Calculated properties

r²SCAN on r²SCAN+rVV10 geometries run on hydroxyl-terminated beta-Ga2O3 (010) surface carrying 5.8 OH/nm² at terminal sites and 5.8 OH/nm² at bridging sites, surface O atom (bonded to 2 H and Ga; donating an H bond to O; 0.1 Å below the adsorbate-free surface's top heavy atom) beside reacted acetylacetone (enol) (split into C5H7O2 (on Ga) and H (on O)), surface coverage 0.73 nm⁻² (remark: other products may be lower) finished: Bader charge of O (ground state) = -1.36 e, Bader charge of O (with the core hole, counting its charge) = -1.00 e
HSE run on α-aluminum oxide (No. 167), H-La pair (H(i)–La(Al)), charge 0, spin 1/2, about C1 symmetry, nucleus: La with 9 O at 2.14 to 2.89 Å and 1 H at 2.82 Å, part of the defect, 2.82 Å from the atom with the most spin (remark: this charge is never the stable one; the isotropic part lacks core polarization) finished: isotropic ¹³⁹La hyperfine coupling a = -11.1 MHz, axial ¹³⁹La hyperfine coupling b (A∥ = a + 2b) = -0.81 MHz